DFT results

Al2GeO4(OH)2 (#15)
functional: HSE
computed smallest valence-to-conduction band separation at the same k-point: 6.37 eV
computed electronic band gap Eg with SOC included: 6.31 eV

BaLaN4 (#5)
functional: r²SCAN
average QTAIM charge of Ba: 1.38 e
average QTAIM charge of La: 1.79 e
average QTAIM charge of N: -0.79 e